Computed values

formula & space group & theory & electron-phonon resistivity at 300 K [micro-ohm cm] \\
\hline
Ti4Mo3Cu & Pmmm & PBEsol & 33.7 \\
Mo$_4$Al & I4/m & r2SCAN & 29.0 \\